- NaCl-type SnAs: isotropic Eliashberg theory in PBEsol superconducting critical temperature Tc from the isotropic Eliashberg equations 0.7 K [experiment: superconducting temperature 3.65 K]
- RbCdIn6 (P4/mmm): r²SCAN+rVV10 D_calc 6.32 g/cm3, formation energy ΔEcp relative to the most competing phases 2 meV per atom, crystal binding energy relative to isolated atoms 2.41 eV per atom, DOS at the Fermi level 0.27 per eV per atom
- NaLiZnTe2 (P3m1, No. 156): r²SCAN, of the electrons alone, at long wavelengths optical anisotropy Δn 0.143, index of refraction 2.459
- CsNa(BF4)2 (R-3, No. 148): r²SCAN average volume per atom 15.2 Å^3/atom
- Zr6ReBi2 (P-62m, No. 189): anisotropic Eliashberg theory in PBEsol superconducting transition temperature from anisotropic Eliashberg theory 14.1 K
- YCuTe2 (P63mc): r²SCAN+rVV10 net spin moment 0.00 Bohr magnetons per atom
- CuZn2Ga (Pnma, No. 62): r²SCAN net spin moment 0.00 Bohr magnetons per atom
- SrRe2O8 (P4/nbm, No. 125): r²SCAN (remark: without LO-TO splitting) top zone-centre optical mode 1030 cm^-1
- Li2CaSbH (P4/mmm): HSE06 average volume per atom 18.2 Å^3/atom
- K2AgPS4 (I-4, No. 82), gap: HSE06, wavelength: 1064, thickness: 500: r²SCAN with independent particles and HSE06's gap ε∞ (IPA) 4.33
- Mg2HfTiO6 (R3, No. 146): r²SCAN+rVV10 average volume per atom 10.7 Å^3/atom
- Rb5Na3Te4 (Pm, No. 6): r²SCAN+rVV10 net spin moment 0.00 Bohr magnetons per atom